Calculated properties

At the DFT-PBEsol level, Ni2AuGa (P4/mmm) shows a Fermi velocity averaged over the Fermi surface of 2.111 10⁵ m/s.

At the mBEEF level, ordered BaGa0.5Al0.5 (R3m) (+3% equibiaxial strain in (0001)) (remark: doubtful) shows a Fermi velocity averaged over the Fermi surface of 2.504 10⁵ m/s.

According to hybrid DFT (HSE06), Hf2TaN (Cmmm) (remark: doubtful) has a Fermi velocity averaged over the Fermi surface of 5.345 10⁵ m/s.

At the optB88-vdW level, Cu3Cd (Pm-3m) (using the Au3Cd cell parameters) (remark: doubtful) shows a Fermi velocity averaged over the Fermi surface of 10.23 10⁵ m/s.

According to DFT-PBEsol, ordered ScTe0.5S0.5 (R3m) (biaxially strained by +2% in the (11-20) plane, cell otherwise fixed) has a Fermi velocity averaged over the Fermi surface of 2.819 10⁵ m/s, an E(ε) − E(0) of 10.76 meV atom⁻¹ and a direction-averaged in-plane stress σip (positive for tension) of 4.047 GPa.

At the N12-SX level, Nb2CrRu (Fm-3m) (remark: doubtful) shows a Fermi velocity averaged over the Fermi surface of 5.695 10⁵ m/s.

According to DFT (r2SCAN), La2IrRh (Fm-3m) (remark: doubtful) has a Fermi velocity averaged over the Fermi surface of 3.730 10⁵ m/s.

At the DFT-PBEsol level, L12 Pt3Ag (-1% [110] uniaxial strain) shows a Fermi velocity averaged over the Fermi surface of 4.324 10⁵ m/s, an E(ε) − E(0) of 0.972 meV atom⁻¹ and a uniaxial stress (+ tensile, − compressive) of -2.151 GPa.

According to DFT-PBEsol, AgAuSn2 (P4/mmm) (on the lattice of AgInSn2) (remark: doubtful) has a Fermi velocity averaged over the Fermi surface of 7.895 10⁵ m/s.

According to MS-B86bl, TiCuZnCd (Pmmm) (remark: doubtful) has a Fermi velocity averaged over the Fermi surface of 3.440 10⁵ m/s.

At the DFT (LDA) level, LaScCu2 (Fm-3m) (remark: doubtful) shows a Fermi velocity averaged over the Fermi surface of 2.632 10⁵ m/s.

According to BEEF-vdW, Pd2In (R3m) (remark: doubtful) has a Fermi velocity averaged over the Fermi surface of 6.037 10⁵ m/s.